When MnCs2F5 in P4/mmm, #123 ((001) in-plane biaxial strain of +1.5%) is calculated with GGA-PBEsol (remark: not the ground state), the perpendicular strain ε⊥ along the (001) normal is -0.674 %.
When NiSiP2 in P-4m2 (+0.5% biaxial strain in the (001) plane) is calculated with r²SCAN, the perpendicular strain ε⊥ along the (001) normal is -0.506 %.
When GdMn2Si2 in I4/mmm (+1.6% biaxial strain in the (001) plane) is calculated with GGA-PBEsol, the perpendicular strain ε⊥ along the (001) normal is -1.350 %.
When Pd2USi2 in I4/mmm, #139 ((001) in-plane biaxial strain of +2.4%) is calculated with GGA-PBEsol, the perpendicular strain ε⊥ along the (001) normal is -2.430 %.